Computed values

[HSE06 on r2SCAN geometries] amorphous InGaZnO4, O atom (bonded to 1 In and 2 Ga; 3.96 Å from the defect) at an O vacancy holding two H (charge +2; as one H on metal and a hydroxyl; the missing O was bonded to 3 In and 1 Zn; nearest metals In at 1.8 Å, Zn at 2.0 Å, In at 2.4 Å, In at 2.6 Å and Ga at 3.5 Å) (remark: such values missed their lab check; a learned potential made the glass; includes a lasting rearrangement of the glass): ¹⁷O C_Q = 3.91 MHz
[HSE06 on r2SCAN+rVV10 geometries] 5-layer stack of MoS2 in AbA BcB CbC BcB CbC stacking, bottom-up stacking notation, uppercase anions (remark: not checked against measurements): difference in mean electrostatic potential at the atomic sites (layer 2 minus layer 1, counted from the bottom) = -44.0 mV, difference in mean electrostatic potential at the atomic sites (layer 3 minus layer 2, counted from the bottom) = -0.9 mV, difference in mean electrostatic potential at the atomic sites (layer 4 minus layer 3, counted from the bottom) = -0.2 mV, difference in mean electrostatic potential at the atomic sites (layer 5 minus layer 4, counted from the bottom) = -6.5 mV
[GGA-PBEsol] cubic zirconium trialuminide (remark: not checked against measurements): squared Drude plasma energy = 45.2 eV²
[optB88-vdW//rev-vdW-DF2] dissociation step *CCC → *C2 + *C on the (110) facet of NiAl terminated by both Al and Ni (remark: the same calculation in rev-vdW-DF2 missed its lab check): E_a from the adsorbed reactant = 1.22 eV
[r2SCAN+rVV10] an adatom of Ga on free-standing monolayer GaSe (remark: not checked against measurements): binding energy of the free neutral atom to the sheet (positive if bound) = 0.82 eV
[ωB97M-V//ωB97X-D3(BJ)] gas-phase reaction e + Hf(NCO) → NCO⁺ + Hf + 2e (remark: not checked against measurements; an atom's spin-orbit lowering may be too small): thermodynamic threshold (T = 0 K) = 16.90 eV
[LAK on r2SCAN geometries] glassy In2O3, In atom (with a share of the trapped electrons; neighbours O at 2.08, 2.17, 2.22 and 2.25 Å; nearest metal In at 3.04 Å; 1.56 Å from the defect) at an O vacancy (charge 0; the missing O was bonded to 4 In; nearest metals In at 1.6 Å, In at 1.8 Å, In at 2.4 Å, In at 2.5 Å and In at 3.7 Å) (remark: such values missed their lab check, which had only other elements; a learned potential made the glass): ¹¹⁵In NQCC (C_Q) = -169 MHz, quadrupole asymmetry parameter η = 0.21
[r2SCAN on r2SCAN+rVV10 geometries] non-crystalline Al2O3 carrying 7.2 OH per nm² of surface, O atom (in a molecule with no bond to the surface; bonded to C; accepting an H bond from O) of intact adsorbed CF3COOH, surface coverage 0.90 nm⁻² (remark: one small patch, and a learned potential made the glass; the surface is metastable, as it has a lower form; at best metastable, as a reacted form is lower): ground-state q_Bader(O) = -1.22 e, QTAIM charge of O in the presence of the core hole, including the hole's charge = -0.69 e, number of electrons gained by the adsorbate on core-hole formation from Bader analysis, which overestimates the charge transfer = 0.12
[GGA-PBEsol] 6-atom Ag nucleus on Ag(111) (homoepitaxy), lowest-energy isomer identified, without surface reaction (remark: the same calculation in r2SCAN+rVV10 missed its lab check): cluster binding energy per atom vs. separated adatoms on the surface (positive = bound) = 0.31 eV, binding energy of one atom to the rest of the adsorbed cluster, relative to an isolated adatom (positive if bound) = 0.48 eV, E/atom above the bulk metal = 0.44 eV, binding energy per atom relative to free atoms (positive = bound) = 2.65 eV, fragmentation energy into adsorbed clusters of 4 and 2 atoms = 0.79 eV, fragmentation energy into adsorbed clusters of 3 and 3 atoms = 0.96 eV
[GGA-PBEsol] polar orthorhombic (Pca21) HfO2 with Lu on 12.5% of the cation sites and Ta on 12.5% of the cation sites, stress-free, one quasi-random Hf24Lu4Ta4O64 cell, single domain, axis 1 the long one and 3 along the polarization as counted from fluorite (remark: not checked against measurements): piezoelectric tensor element e33 = -1.34 C/m², piezoelectric tensor element e31 = -1.70 C/m², piezoelectric tensor element e32 = -1.40 C/m², piezoelectric tensor element e15 = -0.26 C/m², piezoelectric tensor element e24 = 0.72 C/m²
[one-shot HSE06 on r2SCAN+rVV10 orbitals and geometries] unsupported 6-cation-layer HfO2 (100) slab cleaved from the antipolar Pbca phase, indexed with a = 10.0 Å, b = 5.2 Å, c = 5.0 Å, (2×1) surface cell, unpassivated (remark: this method missed its lab check; the k-mesh can miss a band edge): bulk-referenced ionization potential (average of the two surfaces) = 9.44 eV
[optB88-vdW//rev-vdW-DF2] RuH(PF2)2 on the (0001) surface of ruthenium (remark: the same calculation in rev-vdW-DF2 missed its lab check; some starts fell apart, so it may be short-lived): formation energy ΔE_f with respect to solid ruthenium and gaseous HF, PH3 and H2 = -4.95 eV
[r2SCAN+rVV10] 4H-polytype SiC, (0001) surface with bilayer steps, remaining dangling bonds terminated by H, reaction Cl* + H* → HCl(g) (recombinative desorption) at an atom of a step's edge and a top atom bonded to it (C-Cl and Si-H), 2.62 nm² supercell (remark: not checked against measurements; other bonds change too; the surface rearranged as it relaxed): reaction energy to the separated products = 1.83 eV
[r2SCAN on HSE06 geometries] rutile tin(IV) oxide in P4_2/mnm, Fe(Sn), charge -1, spin 5/2, about D2h symmetry, nucleus: Sn with 6 O at 2.04 to 2.09 Å, 3.16 Å from the atom with the most spin, mean of 2 alike: N↑ − N↓ in the atom's Voronoi cell = 0.004 electrons
[PBEsol on HSE06 geometries] β-trisilicon tetranitride in P6_3/m, (V(N) + C(Si)) complex, charge 0, spin 1/2, on the N site with 3 Si at a mean 1.73 Å, about Cs symmetry, nucleus: N with 1 C at 1.46 Å and 2 Si at 1.76 to 1.78 Å, 1.46 Å from the atom with the most spin, mean of 2 alike: ¹⁴N Fermi contact hyperfine constant = -1.01 MHz, nitrogen-14 anisotropic hyperfine parameter (A∥ − a)/2 = 2.79 MHz, N↑ − N↓ in the atom's Voronoi cell = 0.059 electrons
[ωB97M-V/SMD//B3LYP-D4] Ge–Ge oxidation by H2O2(aq) in the GeH2(OH)-GeH3 cluster model of Ge, stepwise oxidative pathway, 1 M etchant, 3 added explicit waters (remark: this method missed its lab check): electronic energy ΔE of the prereaction complex referenced to the free reactants = -33.9 kJ/mol, E_el(TS1) − E_el(separated reactants) for Ge–O bond formation with 2 H transfers = 44.5 kJ/mol, electronic energy of the adduct intermediate relative to the separated reactants = 43.3 kJ/mol, electronic energy of the second transition state relative to the separated reactants (Ge-O forms, Ge-Ge breaks and O-O breaks) = 98.3 kJ/mol, product complex (PC) electronic energy relative to infinitely separated reactants = -414.7 kJ/mol
[r²SCAN] platinum in Fm-3m, oxygen interstitial migration, at the top of the highest barrier on the 3D diffusion pathway, 4 Pt neighboring O (remark: run without spin, though r2SCAN would give the crystal moments): O Bader charge = -0.78 e, V_Bader(O) = 7.3 Å³
[HSE06 ΔSCF on r2SCAN+rVV10 geometries] α-cristobalite SiO2(101) with 4.9 single silanols per nm², surface O atom (bonded to Si, and to Ru of the adsorbate; accepting an H bond from O; 0.4 Å below the adsorbate-free surface's top heavy atom) beside the adsorbed product of the step O-H* + RuCpEt(CO)2 → O-Ru(C5H5)(CO)2* + C2H6, coverage 0.61 per nm² (remark: its lab check passed, but had no case like this; the product may have lower forms): O 1s XPS peak position on a binding-energy scale zeroed at the adsorbate-free surface's vacuum level and calibrated with one measured line = 536.10 eV, O 1s BE shift from the substrate signal = -1.85 eV
[PBEsol (partly with r2SCAN force constants) + T-matrix and Boltzmann transport] α-gallium mononitride, Mn(Ga), charge q = 0, 2S = 4, n_def = 1×10²⁰ cm⁻³, T = 300 K, BTE-RTA (remark: the same calculation in r2SCAN missed its lab check; leaves out scattering by the defect's spin or reorientation; from a small supercell, whose images affect the defect strongly; sensitive to a small gap between the defect's levels): vibrational frequency below which modes carry 50% of the phonon heat flux = 2.5 THz, cutoff phonon mean free path for 50% accumulation of κ_lat = 360 nm
[B2GP-PLYP-D3(BJ)//ωB97X-D3(BJ)] gas-phase ion-pair formation e⁻ + S2 → S⁺ + S⁻ + e⁻, parent molecule: disulfur (remark: not checked against measurements): thermodynamic threshold (T = 0 K) = 12.61 eV
[a collision-limit estimate on ωB97M-V//PBE0-D3(BJ)] gas-phase reaction [Bi(OEt)3]2 → 2 Bi(OEt)3 (remark: not checked against measurements): log10(k∞,max/s⁻¹) at 200 °C = 10.8, log10(k∞,max/s⁻¹) at 300 °C = 12.6
[ωB97X-D3(BJ)] transition state of the gas-phase protolysis WH2Cp2 + N2H4 → WH(NH2NH)Cp2 + H2, singlet pathway: distance between the W and H atoms of the bond being broken = 2.45 Å, W–H Mayer BO (bond being broken) = 0.67, distance between the H and N atoms of the bond being broken = 1.08 Å, H–N Mayer BO (bond being broken) = 0.73, incipient W–N bond distance = 2.21 Å, MBO of the forming W–N bond = 0.52
[scalar-relativistic LDA] isolated system of one neutral cobalt atom and one neutral osmium atom, collision: head-on, energy: CM frame, electronic state: lowest found (remark: not checked against measurements): classical turning point at 300 eV = 0.849 Å, classical turning point at 1000 eV = 0.645 Å, classical turning point at 3000 eV = 0.4705 Å
[RPBE//rev-vdW-DF2] surface reaction SiCl3_ads → SiCl2_ads + Cl_ads on single-crystal Rh(211) (remark: no saddle was found on the path; the top lies below the separated reactants or products): maximum energy along the proposed reaction path, relative to the adsorbed reactant = -0.31 eV
[transition-state theory on optB88-vdW//r2SCAN+rVV10] clean W(110) surface, reaction Si(nBu)(OH)3 → C4H11O3Si* + H* (by C-H scission; Si(nBu)(OH)3 = butyltrihydroxysilane), surface cell area 1.13 nm², p = 10 Pa (remark: r2SCAN+rVV10 missed its lab check on sticking probabilities; crowded by its periodic images; the adsorbed molecule has a nearly broken bond; with estimated vibrations): log10 of the surface reaction rate constant relative to the adsorbed state, k in s⁻¹, T = 250 °C = 5.9
[harmonic transition-state theory on rev-vdW-DF2] the reaction Ti(N(CH3)2)2(NH)Cl* → Ti(N(CH3)2)2(NH)* + Cl* on N/Ti-terminated TiN(100) (remark: this method missed its lab check on barriers): log10(k_1/s⁻¹), forward step, T = 200 °C = 2.2, log10(k_1/s⁻¹), forward step, T = 300 °C = 4.2, log10(k_1/s⁻¹), forward step, T = 400 °C = 5.6, base-10 logarithm of the per-site reverse rate constant in s⁻¹ at 300 °C and unit coverages = 9.6
[r2SCAN+rVV10] (100) silicon with a 2×1 dimer reconstruction and every dimer atom singly Cl-terminated, etch step (*O)2(*SiCl)SiCl + HCl(g) → (*O)(*SiCl)SiCl2 + *OH (HCl breaking the Si-O back bond; O inserted in two of its back bonds), cell area 1.18 nm²: zero-point energy term ΔZPE in the reaction barrier from the adsorbed state = -0.04 eV, zero-point energy difference, transition state minus isolated reactants = -0.03 eV, ZPE(adsorbed reactant state) − ZPE(separated reactants) = 0.01 eV, ZPE correction to the reaction energy (separated reactants → product) = 0.13 eV
[ωB97M-V/SMD//B3LYP-D4 with 12 explicit outer waters] reaction of [Ru(H2O)6]³⁺ with NO3⁻ in water to give [Ru(NO3)(H2O)5]²⁺ and H2O, ligand, in any protonation state: nitrate (remark: this method missed its lab check; the method's mean absolute error on like measurements is 1.8 log units): binding constant expressed as log10 K at 25 °C = 1.5, Δ_rG⦵(25 °C) = -8.6 kJ/mol
[rev-vdW-DF2//r2SCAN+rVV10] initially bare wurtzite ZnO(10-10), after replacing 0.7 O per nm² by 2 Br each, 1.34 nm² cell: shift of the vacuum level from the unmodified surface, relative to the potential deep in the slab = 0.22 eV
[r²SCAN] aluminium in Fm-3m, biaxial tension, ε_xx = ε_yy, σ_zz = 0, z ⊥ (111): ε_⊥ at biaxial strain ε_∥ = 12% = -8.7 %, ε_⊥ at biaxial strain ε_∥ = 13% = -9.5 %, ε_⊥ at biaxial strain ε_∥ = 14% = -10.4 %
[DFT-LDA] SrTiO3 (perovskite), pseudomorphic (111) layer on LaNiO3, C2/m symmetry (remark: not checked against measurements): elastic strain energy relative to the stress-free state = 83.0 meV per formula unit, average in-plane normal stress (positive in tension) = -9.8 GPa, biaxial strain (positive = tensile) = -2.46 %
[scalar-relativistic PBE0] isolated system of one neutral hydrogen atom and one neutral iodine atom, lowest-energy state found, with respect to the isolated atoms (remark: not checked against measurements): energy relative to the separated atoms at R = 0.25 Å = 699.5 eV, energy relative to the separated atoms at R = 0.3 Å = 470.2 eV, energy relative to the separated atoms at R = 0.35 Å = 325.0 eV, energy relative to the separated atoms at R = 0.4 Å = 231.3 eV, energy relative to the separated atoms at R = 0.45 Å = 169.2 eV, energy relative to the separated atoms at R = 0.5 Å = 127.0 eV